Computed values

Calculations on monoclinic ordered Ge4.5Si12.5P (space group Cm) (two dopants in close proximity) with AM05 (remark: doubtful: it includes the strain energy of another functional's geometry) yield an interaction energy of the pair (negative for attraction) of -0.033 eV.
With r2SCAN+SOC, we obtain for orthorhombic Nb2W2Al11Zn (space group Immm) (intermediate pair configuration) (remark: doubtful: it includes the strain energy of another functional's geometry) an interaction energy of the pair (negative for attraction) of 0.130 eV.
Calculations on Sn2Re2AsS7 (space group Cm) (far pair) with PET-OMat-S (machine-learned potential) (remark: doubtful: it includes the strain energy of another functional's geometry) yield an interaction energy of the pair (negative for attraction) of 0.245 eV.
With r2SCAN, we obtain for rhombohedral Li7ZnSi4 (space group R3m) (two dopants in close proximity) (remark: doubtful) an interaction energy of the pair (negative for attraction) of -0.128 eV.
Calculations on a sheet of BC15 (intermediate pair configuration) with MACE-MPA-0 (machine-learned potential) yield an interaction energy of the pair (negative for attraction) of 0.016 eV.
With PET-OMAD-S+D3(BJ) (machine-learned potential), we obtain for monoclinic Al7SnTe2Se2S4 (space group Cm) (intermediate pair configuration) an interaction energy of the pair (negative for attraction) of 0.122 eV.
Calculations on Mg4Ge4SN7 (space group P1) (middle pair) with PBEsol yield an interaction energy of the pair (negative for attraction) of -0.456 eV.
Calculations on monoclinic Cd9TeSe8 (space group Cm) (intermediate pair configuration) with PBEsol (remark: doubtful: it includes the strain energy of another functional's geometry) yield an interaction energy of the pair (negative for attraction) of -0.032 eV.
With PET-OMat-S+D3(BJ) (machine-learned potential), we obtain for orthorhombic GeSn3PO7 (space group Pmm2) (distant pair) an interaction energy of the pair (negative for attraction) of 0.522 eV.
With optB88-vdW, we obtain for monoclinic Mg4Zn2O5Cl (space group Cm) (two dopants in close proximity) (remark: doubtful: it includes the strain energy of another functional's geometry) an interaction energy of the pair (negative for attraction) of -4.434 eV.
Calculations on monoclinic AlSi5Ge6 (space group Cm) (distant pair) with PET-OMAD-S (machine-learned potential) yield an interaction energy of the pair (negative for attraction) of 0.317 eV.
With r2SCAN, we obtain for monoclinic Y6Sc6In3Si2N13 (space group Cm) (two dopants in close proximity) (remark: doubtful: it includes the strain energy of another functional's geometry) an interaction energy of the pair (negative for attraction) of -3.980 eV.